- Hg3ZnTe4 [I-42m], (100) surface, 16.0 Å film: DFT (PBEsol) CBM depth below vacuum 4.3 eV
- CuAgSi4P6 [Cm]: SOGGA isotropic shear modulus μ (Hill approximation) 46.51 GPa, aggregate Young's modulus Y (VRH) 121.3 GPa, highest zone-center phonon frequency of the computed cell 527.7 cm-1, ΔE_mix vs. Imm2 CuSi2P3 and Imm2 AgSi2P3 6.734 meV/atom, ν_VRH 0.304, longitudinal sound velocity v_l (polycrystalline) 6.801 km s⁻¹